DFT results

crystal, system, method, remark, result
"Sr4Ti3O10:La,Al (RP structure, 1 La_Sr and 1 Al_Ti per 2 f.u.)", "lowest arrangement found, stress-free, space group C2, the ideal Ruddlesden-Popper cell's axes a ≤ b, single domain at 0 K and fixed strain", LDA, the same calculation in r2SCAN+rVV10 missed its lab check; functionals disagree over twofold along one direction; the soft mode is very sensitive to the pseudopotentials, mean static relative permittivity 79.9; ε_s along a 131; static permittivity ε_b 82.3; total (ionic + electronic) dielectric constant in the c direction 26.8
polar orthorhombic (Pca21) Hf0.5Zr0.5O2 with N on 1.56% of the anion sites and F on 1.56% of the anion sites, "stress-free, one quasi-random Hf16Zr16O62NF cell", LDA, -, "mean strain-clamped static permittivity, electronic plus ionic 22.5; static relative permittivity ε_r along the long axis a at constant strain 20.0; static dielectric constant along b at fixed strain 24.5; static relative permittivity ε_r along the polar c-axis at constant strain 23.1"
"ZrO2:La,Nb (6.25 and 6.25 cat%, respectively) in the monoclinic P21/c phase", "clamped to the polar phase's (001) plane at +2% biaxial strain, in its own lowest orientation, one quasi-random Zr28La2Nb2O64 cell", r2SCAN+rVV10, not checked against measurements, "mean strain-clamped static permittivity, electronic plus ionic 22.1; clamped out-of-plane static permittivity, with the long and twofold axes both in the film plane 25.7; ε_∞ (mean) 4.92; smallest eigenvalue of the static ε_r tensor at zero strain change 17.7; intermediate principal static dielectric constant at constant strain 22.2; largest principal low-frequency dielectric constant, clamped (fixed strain) 26.4"
"(La + Mo)-doped rutile TiO2 (8-f.u. cell, Ti sites substituted with 2 La and 1 Mo)", "lowest arrangement found, stress-free, space group P1, the ideal rutile cell's axes a ≤ b, single domain at 0 K and fixed strain", r2SCAN+rVV10 with PBEsol's Born charges and ε∞, "this method missed its lab check; the rutile cell is partly reconstructed; the cell is polar, so this may be a frozen ferroelectric's response; undoped rutile TiO2 comes out much too soft", mean static relative permittivity 36.3; ε_s along a 42.1; static permittivity ε_b 45.5; total (ionic + electronic) dielectric constant in the c direction 21.2
tetragonal P42/nmc HfO2 with Si substituting 6.25% of the cations, "clamped to the polar phase's (111) plane at -1% biaxial strain, in its own lowest orientation, one quasi-random Hf30Si2O64 cell", PBEsol, "the same calculation in r2SCAN+rVV10 missed its lab check; the tetragonal cell is distorted, and is tetragonal only on average; linear only in small fields; functionals disagree widely", "mean strain-clamped static permittivity, electronic plus ionic 295.5; static κ normal to the film at fixed strain, fourfold axis about 55° off the film normal 626.0; smallest eigenvalue of the static ε_r tensor at zero strain change 21.1; intermediate principal static dielectric constant at constant strain 37.8; largest principal low-frequency dielectric constant, clamped (fixed strain) 827.5"
"vacancy-compensated Be-doped ZrO2 (monoclinic, P21/c) with 3.12% Be on cation sites and 1.56% vacancies on O sites", "clamped to the polar phase's (001) plane at 0% biaxial strain, in its own lowest orientation, one quasi-random Zr31BeO63 cell", PBEsol, not checked against measurements, "mean strain-clamped static permittivity, electronic plus ionic 20.4; out-of-plane static permittivity at fixed strain, long axis along the film normal and twofold axis in plane 16.9; ε_∞ (mean) 5.23; smallest eigenvalue of the static ε_r tensor at zero strain change 16.7; intermediate principal static dielectric constant at constant strain 22.1; largest principal low-frequency dielectric constant, clamped (fixed strain) 22.4"
polar orthorhombic (Pca21) Hf0.25Zr0.75O2 with Ca on 3.12% of the cation sites and compensating vacancies on 1.56% of the O sites, "stress-free, one quasi-random Zr24Hf7CaO63 cell", r2SCAN+rVV10, -, "mean strain-clamped static permittivity, electronic plus ionic 24.1; static relative permittivity ε_r along the long axis a at constant strain 20.7; static dielectric constant along b at fixed strain 25.3; static relative permittivity ε_r along the polar c-axis at constant strain 26.3"
monoclinic (P21/c) ZrO2 with Mo on 12.5% of the cation sites and compensating vacancies on 6.25% of the cation sites, "stress-free, one quasi-random Zr26Mo4O64 cell", HSE06, -, "mean strain-clamped static permittivity, electronic plus ionic 21.0; smallest eigenvalue of the static ε_r tensor at zero strain change 17.7; intermediate principal static dielectric constant at constant strain 21.6; largest principal low-frequency dielectric constant, clamped (fixed strain) 23.6"
monoclinic (P21/c) HfO2 with Y on 12.5% and Si on 6.25% of cation sites and compensating vacancies on 3.12% of O sites, "stress-free, one quasi-random Hf26Y4Si2O62 cell", LDA, -, "mean strain-clamped static permittivity, electronic plus ionic 16.4; smallest eigenvalue of the static ε_r tensor at zero strain change 14.2; intermediate principal static dielectric constant at constant strain 17.0; largest principal low-frequency dielectric constant, clamped (fixed strain) 18.1"
europium-doped tetragonal Hf0.5Zr0.5O2 (space group P42/nmc) with Eu on 18.8% of its cation sites and compensating vacancies on 4.69% of its O sites, "stress-free, one quasi-random Hf13Zr13Eu6O61 cell", r2SCAN+rVV10, "this method missed its lab check; the tetragonal cell is distorted, and is tetragonal only on average; nearer to cubic than to tetragonal", "mean strain-clamped static permittivity, electronic plus ionic 30.6; smallest eigenvalue of the static ε_r tensor at zero strain change 26.9; intermediate principal static dielectric constant at constant strain 30.9; largest principal low-frequency dielectric constant, clamped (fixed strain) 33.9"
aluminum-doped tetragonal HfO2 (space group P42/nmc) with Al on 6.25% of its cation sites and compensating vacancies on 1.56% of its O sites, "clamped to the polar phase's (111) plane at +2% biaxial strain, in its own lowest orientation, one quasi-random Hf30Al2O63 cell", PBEsol, "the same calculation in r2SCAN+rVV10 missed its lab check; the tetragonal cell is distorted, and is tetragonal only on average", "mean strain-clamped static permittivity, electronic plus ionic 35.0; static κ normal to the film at fixed strain, fourfold axis about 55° off the film normal 27.4; smallest eigenvalue of the static ε_r tensor at zero strain change 22.1; intermediate principal static dielectric constant at constant strain 32.2; largest principal low-frequency dielectric constant, clamped (fixed strain) 50.8"
monoclinic (P21/c) HfO2 with Y on 6.25% of the cation sites and Nb on 6.25% of the cation sites, "clamped to the polar phase's (001) plane at 0% biaxial strain, in its own lowest orientation, one quasi-random Hf28Y2Nb2O64 cell", PBEsol, not checked against measurements, "mean strain-clamped static permittivity, electronic plus ionic 19.2; out-of-plane static permittivity at fixed strain, long axis along the film normal and twofold axis in plane 15.9; ε_∞ (mean) 5.07; smallest eigenvalue of the static ε_r tensor at zero strain change 15.5; intermediate principal static dielectric constant at constant strain 20.7; largest principal low-frequency dielectric constant, clamped (fixed strain) 21.5"
Ba-substituted perovskite SrTiO3 (1 Ba on Sr sites per 4 formula units), "(111) film at +2% biaxial strain, space group Pm, pseudocubic axes a ≤ b ≤ c, single domain at 0 K and fixed strain", LDA, "the same calculation in r2SCAN+rVV10 missed its lab check; for one orientation of the dopants; the cell is polar, so this may be a frozen ferroelectric's response; its symmetry isn't settled; omits the quantum motion that keeps real SrTiO3 non-polar", mean static relative permittivity 130; out-of-plane static dielectric constant 96.6; ε_s along a 82.2; static permittivity ε_b 153; total (ionic + electronic) dielectric constant in the c direction 153
"Sr4Ti3O10:Al,Nb (RP structure, 1 Al_Ti and 1 Nb_Ti per 2 f.u.)", "lowest arrangement found, stress-free, space group Cmmm, the ideal Ruddlesden-Popper cell's axes a ≤ b, single domain at 0 K and fixed strain", r2SCAN+rVV10 with PBEsol's Born charges and ε∞, this method missed its lab check, mean static relative permittivity 62.5; ε_s along a 80.6; static permittivity ε_b 80.6; total (ionic + electronic) dielectric constant in the c direction 26.3
polar orthorhombic (Pca21) ZrO2 with Ti on 18.8% of the cation sites, "stress-free, one quasi-random Zr26Ti6O64 cell", HSE06, -, "mean strain-clamped static permittivity, electronic plus ionic 31.4; static relative permittivity ε_r along the long axis a at constant strain 23.2; static dielectric constant along b at fixed strain 34.1; static relative permittivity ε_r along the polar c-axis at constant strain 36.9"
tetragonal (P42/nmc) Hf0.5Zr0.5O2 with Ca on 9.38% of the cation sites and compensating vacancies on 4.69% of the O sites, "stress-free, one quasi-random Zr15Hf14Ca3O61 cell", r2SCAN, "the same calculation in r2SCAN+rVV10 missed its lab check; the tetragonal cell is distorted, and is tetragonal only on average; nearer to cubic than to tetragonal", "mean strain-clamped static permittivity, electronic plus ionic 26.6; smallest eigenvalue of the static ε_r tensor at zero strain change 22.5; intermediate principal static dielectric constant at constant strain 26.8; largest principal low-frequency dielectric constant, clamped (fixed strain) 30.4"
strontium-doped tetragonal HfO2 (space group P42/nmc) with Sr on 6.25% of its cation sites and compensating vacancies on 3.12% of its O sites, "clamped to the polar phase's (111) plane at 0% biaxial strain, in its own lowest orientation, one quasi-random Hf30Sr2O62 cell", LDA, "the same calculation in r2SCAN+rVV10 missed its lab check; the tetragonal cell is distorted, and is tetragonal only on average; linear only in small fields", "mean strain-clamped static permittivity, electronic plus ionic 28.1; static κ normal to the film at fixed strain, fourfold axis about 55° off the film normal 30.2; smallest eigenvalue of the static ε_r tensor at zero strain change 23.2; intermediate principal static dielectric constant at constant strain 30.2; largest principal low-frequency dielectric constant, clamped (fixed strain) 31.1"
"vacancy-compensated La-doped ZrO2 (monoclinic, P21/c) with 6.25% La on cation sites and 1.56% vacancies on O sites", "clamped to the polar phase's (111) plane at +2% biaxial strain, in its own lowest orientation, one quasi-random Zr30La2O63 cell", r2SCAN, not checked against measurements, "mean strain-clamped static permittivity, electronic plus ionic 22.5; static permittivity normal to the film at fixed strain, with its long axis at about 55° to the film's normal, its twofold axis at about 55° to the film's normal and the normal within its obtuse angle 23.0; ε_∞ (mean) 4.96; smallest eigenvalue of the static ε_r tensor at zero strain change 19.2; intermediate principal static dielectric constant at constant strain 23.5; largest principal low-frequency dielectric constant, clamped (fixed strain) 24.9"
polar orthorhombic (Pca21) HfO2 with Gd on 3.12% of the cation sites and Ta on 3.12% of the cation sites, "stress-free, one quasi-random Hf30GdTaO64 cell", HSE06, -, "mean strain-clamped static permittivity, electronic plus ionic 21.3; static relative permittivity ε_r along the long axis a at constant strain 18.8; static dielectric constant along b at fixed strain 23.2; static relative permittivity ε_r along the polar c-axis at constant strain 22.0"
rutile TiO2, "(110) film at 0% biaxial strain, space group I212121, the ideal rutile cell's axes a ≤ b, single domain at 0 K and fixed strain", PBEsol, the same calculation in r2SCAN+rVV10 missed its lab check; its symmetry isn't settled; undoped rutile TiO2 comes out much too soft, mean static relative permittivity 494; out-of-plane static dielectric constant 291; ε_s along a 292; static permittivity ε_b 292; total (ionic + electronic) dielectric constant in the c direction 900
tetragonal (P42/nmc) HfO2 with Sb on 18.8% of the cation sites and compensating vacancies on 4.69% of the O sites, "stress-free, one quasi-random Hf26Sb6O61 cell", HSE06, "the same calculation in r2SCAN+rVV10 missed its lab check; the tetragonal cell is distorted, and is tetragonal only on average", "mean strain-clamped static permittivity, electronic plus ionic 27.0; smallest eigenvalue of the static ε_r tensor at zero strain change 22.3; intermediate principal static dielectric constant at constant strain 28.6; largest principal low-frequency dielectric constant, clamped (fixed strain) 30.2"
Ba-substituted perovskite SrTiO3 (3 Ba on Sr sites per 4 formula units), "lowest arrangement found, (001) film clamped to the lattice of SrRuO3, space group P4mm, pseudocubic axes a ≤ b, single domain at 0 K and fixed strain", PBEsol, "the same calculation in r2SCAN+rVV10 missed its lab check; for one orientation of the dopants; the cell is polar, so this may be a frozen ferroelectric's response; omits the quantum motion that keeps real SrTiO3 non-polar", mean static relative permittivity 177; out-of-plane static dielectric constant 29.3; ε_s along a 252; static permittivity ε_b 252; total (ionic + electronic) dielectric constant in the c direction 29.3
polar o-Hf0.5Zr0.5O2 with 6.25% of the cations replaced by Al and 1.56% of the O sites left vacant as compensation, "stress-free, one quasi-random Hf15Zr15Al2O63 cell", HSE06, -, "mean strain-clamped static permittivity, electronic plus ionic 24.8; static relative permittivity ε_r along the long axis a at constant strain 19.8; static dielectric constant along b at fixed strain 25.6; static relative permittivity ε_r along the polar c-axis at constant strain 28.9"
tetragonal (P42/nmc) Hf0.5Zr0.5O2 with Gd on 3.12% of the cation sites and F on 1.56% of the anion sites, "stress-free, one quasi-random Zr16Hf15GdO63F cell", PBEsol, the same calculation in r2SCAN+rVV10 missed its lab check; functionals disagree widely, "mean strain-clamped static permittivity, electronic plus ionic 69.7; smallest eigenvalue of the static ε_r tensor at zero strain change 19.4; intermediate principal static dielectric constant at constant strain 89.8; largest principal low-frequency dielectric constant, clamped (fixed strain) 100.0"
"Sn-doped t-ZrO2 (P42/nmc) with 6.25% cation substitution and 1.56% of O sites vacant, the vacancies left uncompensated", "stress-free, one quasi-random Zr30Sn2O63 cell", r2SCAN, the same calculation in r2SCAN+rVV10 missed its lab check, "mean strain-clamped static permittivity, electronic plus ionic 53.9; smallest eigenvalue of the static ε_r tensor at zero strain change 18.8; intermediate principal static dielectric constant at constant strain 66.5; largest principal low-frequency dielectric constant, clamped (fixed strain) 76.4"
monoclinic (P21/c) ZrO2 with Ce on 6.25% of the cation sites, "clamped to the polar phase's (001) plane at -1% biaxial strain, in its own lowest orientation, one quasi-random Zr30Ce2O64 cell", LDA, not checked against measurements, "mean strain-clamped static permittivity, electronic plus ionic 19.7; out-of-plane static permittivity at fixed strain, long axis along the film normal and twofold axis in plane 16.7; ε_∞ (mean) 5.46; smallest eigenvalue of the static ε_r tensor at zero strain change 16.5; intermediate principal static dielectric constant at constant strain 20.6; largest principal low-frequency dielectric constant, clamped (fixed strain) 22.1"
erbium-doped tetragonal ZrO2 (space group P42/nmc) with Er on 6.25% of its cation sites and compensating vacancies on 1.56% of its O sites, "stress-free, one quasi-random Zr30Er2O63 cell", LDA, the same calculation in r2SCAN+rVV10 missed its lab check, "mean strain-clamped static permittivity, electronic plus ionic 35.8; smallest eigenvalue of the static ε_r tensor at zero strain change 23.2; intermediate principal static dielectric constant at constant strain 40.7; largest principal low-frequency dielectric constant, clamped (fixed strain) 43.4"
"SrTiO3 in the perovskite structure with 1 Ta and 1 N substituting for Ti and O, respectively, per 8 f.u.", "lowest arrangement found, stress-free, space group P1, pseudocubic axes a ≤ b ≤ c, single domain at 0 K and fixed strain", r2SCAN+rVV10 with PBEsol's Born charges and ε∞, "this method missed its lab check; a very soft mode makes the permittivity uncertain along one axis; the cell is polar, so this may be a frozen ferroelectric's response; omits the quantum motion that keeps real SrTiO3 non-polar", mean static relative permittivity 237; ε_s along a 329; static permittivity ε_b 272; total (ionic + electronic) dielectric constant in the c direction 109
polar o-phase (Pca21) Hf0.5Zr0.5O2 containing uncompensated O vacancies at a site concentration of 1.56%, "(001) film at +2% biaxial strain, one quasi-random Hf16Zr16O63 cell", r2SCAN, not checked against measurements, "mean strain-clamped static permittivity, electronic plus ionic 26.2; through-thickness static dielectric constant at fixed strain 26.9; ε_∞ (mean) 5.06; static relative permittivity ε_r along the long axis a at constant strain 21.8; static dielectric constant along b at fixed strain 30.0; static relative permittivity ε_r along the polar c-axis at constant strain 26.9"
tetragonal (P42/nmc) HfO2 with N on 3.12% of the anion sites and compensating vacancies on 1.56% of the O sites, "clamped to the polar phase's (111) plane at -2% biaxial strain, in its own lowest orientation, Hf32O61N2 cell", r2SCAN+rVV10, "this method missed its lab check; the tetragonal cell is distorted, and is tetragonal only on average", "mean strain-clamped static permittivity, electronic plus ionic 31.8; static κ normal to the film at fixed strain, fourfold axis about 55° off the film normal 33.1; smallest eigenvalue of the static ε_r tensor at zero strain change 20.0; intermediate principal static dielectric constant at constant strain 34.5; largest principal low-frequency dielectric constant, clamped (fixed strain) 40.9"
polar orthorhombic (Pca21) HfO2 with Gd on 6.25% of the cation sites and compensating vacancies on 1.56% of the O sites, "(001) film at +3% biaxial strain, one quasi-random Hf30Gd2O63 cell", LDA, not checked against measurements, "mean strain-clamped static permittivity, electronic plus ionic 24.9; through-thickness static dielectric constant at fixed strain 25.0; ε_∞ (mean) 5.09; static relative permittivity ε_r along the long axis a at constant strain 21.1; static dielectric constant along b at fixed strain 28.6; static relative permittivity ε_r along the polar c-axis at constant strain 25.0"
"HfO2:La,Ta (6.25 and 6.25 cat%, respectively) in the monoclinic P21/c phase", "clamped to the polar phase's (001) plane at +2% biaxial strain, in its own lowest orientation, one quasi-random Hf28La2Ta2O64 cell", LDA, not checked against measurements, "mean strain-clamped static permittivity, electronic plus ionic 19.1; clamped out-of-plane static permittivity, with the long and twofold axes both in the film plane 22.1; ε_∞ (mean) 5.03; smallest eigenvalue of the static ε_r tensor at zero strain change 15.6; intermediate principal static dielectric constant at constant strain 19.2; largest principal low-frequency dielectric constant, clamped (fixed strain) 22.3"